Calculated properties

hybrid DFT (HSE06) run on orthorhombic Si2N2O (space group Cmc2_1, No. 36), missing nitrogen atom (V_N), in its lowest form at each charge (remark: the same atoms are lower as another defect; the supercell may bias an open shell's anisotropy; not checked against measurements) finished: thermodynamic transition level ε(0/-1) relative to the valence band maximum at a hydrostatic volumetric strain of -1.5% = 3.625 eV, thermodynamic transition level ε(0/-1) relative to the valence band maximum at a hydrostatic volumetric strain of +1.5% = 3.538 eV, (0/-1) charge transition level above the VBM at +2% biaxial strain in the (001) plane = 3.418 eV, thermodynamic transition level ε(0/-1) relative to the valence band maximum, uniaxial stress along [100] giving -1% strain = 3.615 eV, thermodynamic transition level ε(0/-1) relative to the valence band maximum, uniaxial stress along [100] giving +1% strain = 3.538 eV
hybrid DFT (HSE06) run on β-Si3N4, cadmium-on-silicon substitution (Cd_Si), in its lowest form at each charge (remark: the supercell may bias an open shell's anisotropy; not checked against measurements) finished: thermodynamic transition level ε(-1/-2) relative to the valence band maximum at a hydrostatic volumetric strain of -1.5% = 1.462 eV, thermodynamic transition level ε(-1/-2) relative to the valence band maximum at a hydrostatic volumetric strain of +1.5% = 1.442 eV, (-1/-2) charge transition level above the VBM at -2% biaxial strain in the (001) plane = 1.404 eV, (-1/-2) charge transition level above the VBM at +2% biaxial strain in the (001) plane = 1.511 eV, thermodynamic transition level (-1/-2) relative to the valence band maximum, uniaxial stress along [100] giving -1% strain, energetically preferred orientation = 1.463 eV, thermodynamic transition level (-1/-2) relative to the valence band maximum, uniaxial stress along [100] giving +1% strain, energetically preferred orientation = 1.463 eV
hybrid DFT (HSE06) run on alpha-quartz SiO2 (space group P3221), Se on O's site, in its lowest form at each charge (remark: the supercell may bias an open shell's anisotropy; not checked against measurements) finished: thermodynamic transition level ε(+1/0) relative to the valence band maximum at a hydrostatic volumetric strain of -1.5% = 2.078 eV, thermodynamic transition level ε(+1/0) relative to the valence band maximum at a hydrostatic volumetric strain of +1.5% = 2.008 eV, (+1/0) charge transition level above the VBM at -2% biaxial strain in the (001) plane = 2.138 eV, (+1/0) charge transition level above the VBM at +2% biaxial strain in the (001) plane = 1.932 eV, thermodynamic transition level (+1/0) relative to the valence band maximum, uniaxial stress along [100] giving -1% strain, energetically preferred orientation = 2.066 eV, thermodynamic transition level (+1/0) relative to the valence band maximum, uniaxial stress along [100] giving +1% strain, energetically preferred orientation = 2.011 eV
hybrid DFT (HSE06) run on α-Al2O3 (space group R-3c, No. 167), magnesium-on-aluminum substitution complexed with interstitial hydrogen (Mg_Al–H_i), in its lowest form at each charge (remark: the pair may not be bound; not checked against measurements) finished: thermodynamic transition level ε(0/-2) relative to the valence band maximum at a hydrostatic volumetric strain of -1.5% = 6.081 eV, thermodynamic transition level ε(0/-2) relative to the valence band maximum at a hydrostatic volumetric strain of +1.5% = 5.976 eV, (0/-2) charge transition level above the VBM at -2% biaxial strain in the (001) plane = 6.222 eV, (0/-2) charge transition level above the VBM at +2% biaxial strain in the (001) plane = 5.627 eV, thermodynamic transition level (0/-2) relative to the valence band maximum, uniaxial stress along [100] giving -1% strain, energetically preferred orientation = 6.062 eV, thermodynamic transition level (0/-2) relative to the valence band maximum, uniaxial stress along [100] giving +1% strain, energetically preferred orientation = 5.961 eV
hybrid DFT (HSE06) run on monoclinic HfO2, magnesium-on-hafnium substitution complexed with interstitial hydrogen (Mg_Hf–H_i), in its lowest form at each charge (remark: the pair may not be bound; not checked against measurements) finished: thermodynamic transition level ε(-1/-3) relative to the valence band maximum at a hydrostatic volumetric strain of -1.5% = 4.788 eV, thermodynamic transition level ε(-1/-3) relative to the valence band maximum at a hydrostatic volumetric strain of +1.5% = 4.681 eV, (-1/-3) charge transition level above the VBM at +2% biaxial strain in the (001) plane = 4.600 eV, thermodynamic transition level ε(-1/-3) relative to the valence band maximum, uniaxial stress along [100] giving -1% strain = 4.784 eV, thermodynamic transition level ε(-1/-3) relative to the valence band maximum, uniaxial stress along [100] giving +1% strain = 4.667 eV
hybrid DFT (HSE06) run on InGaZnO4 (space group P2/m), W on In's site next to a vacancy of In, with its cations ordered, in its lowest form at each charge (remark: the supercell may bias an open shell's anisotropy; not checked against measurements) finished: thermodynamic transition level ε(0/-1) relative to the valence band maximum at a hydrostatic volumetric strain of -1.5% = 2.912 eV, (0/-1) charge transition level above the VBM at -2% biaxial strain in the (001) plane = 3.145 eV, thermodynamic transition level ε(0/-1) relative to the valence band maximum, uniaxial stress along [100] giving -1% strain = 2.984 eV, thermodynamic transition level ε(0/-1) relative to the valence band maximum, uniaxial stress along [100] giving +1% strain = 2.935 eV
hybrid DFT (HSE06) run on MgO (space group Fm-3m), vacancy of Mg next to interstitial H, in its lowest form at each charge (remark: the supercell may bias an open shell's anisotropy; not checked against measurements) finished: thermodynamic transition level ε(+1/0) relative to the valence band maximum at a hydrostatic volumetric strain of -1.5% = 0.229 eV, thermodynamic transition level ε(+1/0) relative to the valence band maximum at a hydrostatic volumetric strain of +1.5% = 0.253 eV, thermodynamic transition level +1/0 above the valence band edge for -2% biaxial strain on (001), in the most stable defect orientation = 0.144 eV, thermodynamic transition level +1/0 above the valence band edge for +2% biaxial strain on (001), in the most stable defect orientation = 0.199 eV, thermodynamic transition level (+1/0) relative to the valence band maximum, uniaxial stress along [110] giving -1% strain, energetically preferred orientation = 0.203 eV, thermodynamic transition level (+1/0) relative to the valence band maximum, uniaxial stress along [110] giving +1% strain, energetically preferred orientation = 0.199 eV
hybrid DFT (HSE06) run on monoclinic ZrHfO4 (space group Pc, No. 7), titanium-on-hafnium substitution (Ti_Hf), an ordered alloy, in its lowest form at each charge (remark: the supercell may bias an open shell's anisotropy; not checked against measurements) finished: thermodynamic transition level ε(0/-1) relative to the valence band maximum at a hydrostatic volumetric strain of -1.5% = 3.777 eV, thermodynamic transition level ε(0/-1) relative to the valence band maximum at a hydrostatic volumetric strain of +1.5% = 3.666 eV, (0/-1) charge transition level above the VBM at -2% biaxial strain in the (001) plane = 3.815 eV, (0/-1) charge transition level above the VBM at +2% biaxial strain in the (001) plane = 3.686 eV, thermodynamic transition level ε(0/-1) relative to the valence band maximum, uniaxial stress along [100] giving -1% strain = 3.684 eV, thermodynamic transition level ε(0/-1) relative to the valence band maximum, uniaxial stress along [100] giving +1% strain = 3.747 eV
hybrid DFT (HSE06) run on zinc-blende GaAs (space group F-43m), N on As's site next to a vacancy of As, in its lowest form at each charge finished: thermodynamic transition level ε(+3/+1) relative to the valence band maximum at a hydrostatic volumetric strain of -1.5% = 0.011 eV, thermodynamic transition level ε(+3/+1) relative to the valence band maximum at a hydrostatic volumetric strain of +1.5% = 0.224 eV, thermodynamic transition level +3/+1 above the valence band edge for +2% biaxial strain on (001), in the most stable defect orientation = 0.117 eV, thermodynamic transition level (+3/+1) relative to the valence band maximum, uniaxial stress along [110] giving +1% strain, energetically preferred orientation = 0.120 eV
hybrid DFT (HSE06) run on β-Ga2O3 (space group C2/m), Ti on Ga's site next to interstitial O, in its lowest form at each charge (remark: not checked against measurements) finished: thermodynamic transition level ε(+1/-1) relative to the valence band maximum at a hydrostatic volumetric strain of -1.5% = 2.474 eV, thermodynamic transition level ε(+1/-1) relative to the valence band maximum at a hydrostatic volumetric strain of +1.5% = 2.402 eV, thermodynamic transition level ε(+1/-1) relative to the valence band maximum, uniaxial stress along [100] giving -1% strain = 2.447 eV, thermodynamic transition level ε(+1/-1) relative to the valence band maximum, uniaxial stress along [100] giving +1% strain = 2.428 eV
hybrid DFT (HSE06) run on diamond-cubic Ge, nitrogen substitutional complexed with interstitial hydrogen (N_Ge–H_i), in its lowest form at each charge (remark: unreliable, as a carrier is only weakly bound) finished: thermodynamic transition level ε(0/-1) relative to the valence band maximum at a hydrostatic volumetric strain of -1.5% = 0.766 eV
hybrid DFT (HSE06) run on 4H-SiC (space group P63mc), P on C's site next to interstitial N, in its lowest form at each charge (remark: the pair may not be bound; its two charges lie on unlike sites or axes; not checked against measurements) finished: thermodynamic transition level ε(+2/0) relative to the valence band maximum at a hydrostatic volumetric strain of -1.5% = 0.945 eV, thermodynamic transition level ε(+2/0) relative to the valence band maximum at a hydrostatic volumetric strain of +1.5% = 0.873 eV, (+2/0) charge transition level above the VBM at -2% biaxial strain in the (001) plane = 0.813 eV, (+2/0) charge transition level above the VBM at +2% biaxial strain in the (001) plane = 0.794 eV, thermodynamic transition level (+2/0) relative to the valence band maximum, uniaxial stress along [100] giving -1% strain, energetically preferred orientation = 0.824 eV, thermodynamic transition level (+2/0) relative to the valence band maximum, uniaxial stress along [100] giving +1% strain, energetically preferred orientation = 0.860 eV
hybrid DFT (HSE06) run on cubic Y2O3, nitrogen-on-oxygen substitution complexed with a missing oxygen atom (N_O–V_O), in its lowest form at each charge (remark: the supercell may bias an open shell's anisotropy; its two charges lie on unlike sites or axes; not checked against measurements) finished: thermodynamic transition level ε(+1/0) relative to the valence band maximum at a hydrostatic volumetric strain of -1.5% = 3.516 eV, thermodynamic transition level ε(+1/0) relative to the valence band maximum at a hydrostatic volumetric strain of +1.5% = 3.533 eV, thermodynamic transition level +1/0 above the valence band edge for -2% biaxial strain on (001), in the most stable defect orientation = 3.565 eV, thermodynamic transition level +1/0 above the valence band edge for +2% biaxial strain on (001), in the most stable defect orientation = 3.514 eV, thermodynamic transition level (+1/0) relative to the valence band maximum, uniaxial stress along [110] giving -1% strain, energetically preferred orientation = 3.546 eV, thermodynamic transition level (+1/0) relative to the valence band maximum, uniaxial stress along [110] giving +1% strain, energetically preferred orientation = 3.524 eV
hybrid DFT (HSE06) run on wurtzite AlN (space group P63mc), B on Al's site next to Ge on Al's site, in its lowest form at each charge (remark: its two charges lie on unlike sites or axes; not checked against measurements) finished: thermodynamic transition level ε(+1/-1) relative to the valence band maximum at a hydrostatic volumetric strain of -1.5% = 4.615 eV, thermodynamic transition level ε(+1/-1) relative to the valence band maximum at a hydrostatic volumetric strain of +1.5% = 4.358 eV, (+1/-1) charge transition level above the VBM at -2% biaxial strain in the (001) plane = 4.855 eV, (+1/-1) charge transition level above the VBM at +2% biaxial strain in the (001) plane = 4.031 eV, thermodynamic transition level (+1/-1) relative to the valence band maximum, uniaxial stress along [100] giving -1% strain, energetically preferred orientation = 4.506 eV, thermodynamic transition level (+1/-1) relative to the valence band maximum, uniaxial stress along [100] giving +1% strain, energetically preferred orientation = 4.379 eV
hybrid DFT (HSE06) run on wurtzite GaN, lead-on-gallium substitution (Pb_Ga), in its lowest form at each charge (remark: not checked against measurements) finished: thermodynamic transition level ε(0/-1) relative to the valence band maximum at a hydrostatic volumetric strain of -1.5% = 3.126 eV, thermodynamic transition level ε(0/-1) relative to the valence band maximum at a hydrostatic volumetric strain of +1.5% = 2.996 eV, (0/-1) charge transition level above the VBM at -2% biaxial strain in the (001) plane = 3.063 eV, (0/-1) charge transition level above the VBM at +2% biaxial strain in the (001) plane = 2.841 eV, thermodynamic transition level ε(0/-1) relative to the valence band maximum, uniaxial stress along [100] giving -1% strain = 3.033 eV, thermodynamic transition level ε(0/-1) relative to the valence band maximum, uniaxial stress along [100] giving +1% strain = 3.015 eV
hybrid DFT (HSE06) run on zinc-blende SiGe, missing silicon atom (V_Si), an ordered alloy, in its lowest form at each charge (remark: the spin is unsure; not checked against measurements) finished: thermodynamic transition level ε(+1/0) relative to the valence band maximum at a hydrostatic volumetric strain of -1.5% = 0.046 eV, thermodynamic transition level ε(+1/0) relative to the valence band maximum at a hydrostatic volumetric strain of +1.5% = 0.223 eV, thermodynamic transition level +1/0 above the valence band edge for +2% biaxial strain on (001), in the most stable defect orientation = 0.006 eV, thermodynamic transition level (+1/0) relative to the valence band maximum, uniaxial stress along [110] giving +1% strain, energetically preferred orientation = 0.126 eV
hybrid DFT (HSE06) run on zircon-type ZrSiO4, missing oxygen atom complexed with interstitial hydrogen (V_O–H_i), in its lowest form at each charge (remark: the supercell may bias an open shell's anisotropy; not checked against measurements) finished: thermodynamic transition level ε(-2/-3) relative to the valence band maximum at a hydrostatic volumetric strain of -1.5% = 6.256 eV, thermodynamic transition level ε(-2/-3) relative to the valence band maximum at a hydrostatic volumetric strain of +1.5% = 6.107 eV, (-2/-3) charge transition level above the VBM at -2% biaxial strain in the (001) plane = 6.304 eV, (-2/-3) charge transition level above the VBM at +2% biaxial strain in the (001) plane = 6.048 eV, thermodynamic transition level (-2/-3) relative to the valence band maximum, uniaxial stress along [100] giving -1% strain, energetically preferred orientation = 6.219 eV, thermodynamic transition level (-2/-3) relative to the valence band maximum, uniaxial stress along [100] giving +1% strain, energetically preferred orientation = 6.158 eV
hybrid DFT (HSE06) run on bixbyite In2O3 (space group Ia-3, No. 206), interstitial nitrogen (N_i), in its lowest form at each charge (remark: the supercell may bias an open shell's anisotropy; not checked against measurements) finished: thermodynamic transition level ε(+2/+1) relative to the valence band maximum at a hydrostatic volumetric strain of -1.5% = 2.077 eV, thermodynamic transition level ε(+2/+1) relative to the valence band maximum at a hydrostatic volumetric strain of +1.5% = 2.142 eV, thermodynamic transition level +2/+1 above the valence band edge for -2% biaxial strain on (001), in the most stable defect orientation = 2.175 eV, thermodynamic transition level +2/+1 above the valence band edge for +2% biaxial strain on (001), in the most stable defect orientation = 2.272 eV, thermodynamic transition level (+2/+1) relative to the valence band maximum, uniaxial stress along [110] giving -1% strain, energetically preferred orientation = 2.118 eV, thermodynamic transition level (+2/+1) relative to the valence band maximum, uniaxial stress along [110] giving +1% strain, energetically preferred orientation = 2.106 eV
hybrid DFT (HSE06) run on cubic diamond (C), iridium substitutional (Ir_C), in its lowest form at each charge finished: thermodynamic transition level ε(+1/0) relative to the valence band maximum at a hydrostatic volumetric strain of -1.5% = 3.160 eV, thermodynamic transition level ε(+1/0) relative to the valence band maximum at a hydrostatic volumetric strain of +1.5% = 3.110 eV, thermodynamic transition level +1/0 above the valence band edge for -2% biaxial strain on (001), in the most stable defect orientation = 2.996 eV, thermodynamic transition level +1/0 above the valence band edge for +2% biaxial strain on (001), in the most stable defect orientation = 2.736 eV, thermodynamic transition level (+1/0) relative to the valence band maximum, uniaxial stress along [110] giving -1% strain, energetically preferred orientation = 3.059 eV, thermodynamic transition level (+1/0) relative to the valence band maximum, uniaxial stress along [110] giving +1% strain, energetically preferred orientation = 2.997 eV
hybrid DFT (HSE06) run on argutite (GeO2), silver-on-germanium substitution (Ag_Ge), in its lowest form at each charge (remark: the supercell may bias an open shell's anisotropy; not checked against measurements) finished: thermodynamic transition level ε(+1/0) relative to the valence band maximum at a hydrostatic volumetric strain of -1.5% = 0.915 eV, thermodynamic transition level ε(+1/0) relative to the valence band maximum at a hydrostatic volumetric strain of +1.5% = 0.783 eV, (+1/0) charge transition level above the VBM at -2% biaxial strain in the (001) plane = 1.073 eV, (+1/0) charge transition level above the VBM at +2% biaxial strain in the (001) plane = 0.673 eV, thermodynamic transition level ε(+1/0) relative to the valence band maximum, uniaxial stress along [100] giving -1% strain = 0.881 eV, thermodynamic transition level ε(+1/0) relative to the valence band maximum, uniaxial stress along [100] giving +1% strain = 0.825 eV
hybrid DFT (HSE06) run on cubic AlAs, oxygen-on-arsenic substitution (O_As), in its lowest form at each charge (remark: a charge isn't stable at this strain; not checked against measurements) finished: thermodynamic transition level ε(0/-1) relative to the valence band maximum at a hydrostatic volumetric strain of -1.5% = 1.392 eV, thermodynamic transition level 0/-1 above the valence band edge for -2% biaxial strain on (001), in the most stable defect orientation = 1.105 eV, thermodynamic transition level 0/-1 above the valence band edge for +2% biaxial strain on (001), in the most stable defect orientation = 1.230 eV, thermodynamic transition level (0/-1) relative to the valence band maximum, uniaxial stress along [110] giving -1% strain, energetically preferred orientation = 1.332 eV, thermodynamic transition level (0/-1) relative to the valence band maximum, uniaxial stress along [110] giving +1% strain, energetically preferred orientation = 1.365 eV
hybrid DFT (HSE06) run on anatase TiO2 (space group I4_1/amd, No. 141), copper-on-titanium substitution (Cu_Ti), in its lowest form at each charge (remark: the supercell may bias an open shell's anisotropy; not checked against measurements) finished: thermodynamic transition level ε(-1/-2) relative to the valence band maximum at a hydrostatic volumetric strain of -1.5% = 1.741 eV, (-1/-2) charge transition level above the VBM at -2% biaxial strain in the (001) plane = 1.723 eV, thermodynamic transition level ε(-1/-2) relative to the valence band maximum, uniaxial stress along [100] giving -1% strain = 1.680 eV
hybrid DFT (HSE06) run on diamond cubic Si (space group Fd-3m, No. 227), aluminum substitutional complexed with a boron substitutional (Al_Si–B_Si), in its lowest form at each charge finished: thermodynamic transition level ε(0/-1) relative to the valence band maximum at a hydrostatic volumetric strain of -1.5% = 0.079 eV, thermodynamic transition level ε(0/-1) relative to the valence band maximum at a hydrostatic volumetric strain of +1.5% = 0.105 eV, thermodynamic transition level 0/-1 above the valence band edge for -2% biaxial strain on (001), in the most stable defect orientation = 0.036 eV, thermodynamic transition level (0/-1) relative to the valence band maximum, uniaxial stress along [110] giving -1% strain, energetically preferred orientation = 0.046 eV, thermodynamic transition level (0/-1) relative to the valence band maximum, uniaxial stress along [110] giving +1% strain, energetically preferred orientation = 0.074 eV
hybrid DFT (HSE06) run on CuAu-type GaInAs2, silicon-on-indium substitution complexed with interstitial hydrogen (Si_In–H_i), an ordered alloy, in its lowest form at each charge (remark: the pair may not be bound; not checked against measurements) finished: thermodynamic transition level ε(+2/0) relative to the valence band maximum at a hydrostatic volumetric strain of -1.5% = 0.300 eV, thermodynamic transition level ε(+2/0) relative to the valence band maximum at a hydrostatic volumetric strain of +1.5% = 0.394 eV, (+2/0) charge transition level above the VBM at -2% biaxial strain in the (001) plane = 0.198 eV, (+2/0) charge transition level above the VBM at +2% biaxial strain in the (001) plane = 0.458 eV, thermodynamic transition level (+2/0) relative to the valence band maximum, uniaxial stress along [100] (tetragonal axes) giving -1% strain, energetically preferred orientation = 0.279 eV, thermodynamic transition level (+2/0) relative to the valence band maximum, uniaxial stress along [100] (tetragonal axes) giving +1% strain, energetically preferred orientation = 0.355 eV